First-principles data

Sc2InAl2N5 (I4/mmm), +2% uniaxial strain along [001], other dimensions held by GGA-PBEsol (remark: doubtful) → directionally averaged hole effective mass (harmonic mean) 0.317 m_e
Cd5S4Se (R3m), biaxially strained by +1.6% in the (10-10) plane by GGA-PBEsol (remark: doubtful: the differences between the cells may be largely numerical noise or rounding) → directionally averaged hole effective mass (harmonic mean) 0.279 m_e
ZnTl2Br4 (P2_1) by DFT-LDA → directionally averaged hole effective mass (harmonic mean) 0.969 m_e
Y4AsO4Cl (P2/m), -0.5% uniaxial strain along [010] by GGA-PBE (remark: doubtful) → directionally averaged hole effective mass (harmonic mean) 0.684 m_e
GeSi2O6 (C2) by GGA-PBE (remark: doubtful) → directionally averaged hole effective mass (harmonic mean) 3.231 m_e
Au2O3 (Fdd2), +2.4% [001] uniaxial strain, lateral dimensions fixed by GGA-PBEsol → directionally averaged hole effective mass (harmonic mean) 2.134 m_e, E(ε) − E(0) 1.468 meV/atom, σ (uniaxial, tension positive) 1.930 GPa
rock-salt BaS, biaxially strained by +1% in the (001) plane by WC → directionally averaged hole effective mass (harmonic mean) 0.535 m_e, E(ε) − E(0) 2.392 meV/atom, average in-plane normal stress (+ tensile, − compressive) 1.147 GPa
Sr2ZrPbO6 (P4mm) by DFT-LDA (remark: doubtful) → directionally averaged hole effective mass (harmonic mean) 1.771 m_e
ZnMg2O3 (P-3m1), biaxially strained by -0.5% in the (11-20) plane by SCAN → directionally averaged hole effective mass (harmonic mean) 1.105 m_e
ZnCdSe2 (P3m1) by r²SCAN → directionally averaged hole effective mass (harmonic mean) 0.368 m_e
GaBiO3 (P6_3/mmc) by WC → directionally averaged hole effective mass (harmonic mean) 1.296 m_e
Mo4SSe7 (P3m1), biaxially strained by +1% in the (0001) plane by GFN1-xTB (tight binding) → directionally averaged hole effective mass (harmonic mean) 2.173 m_e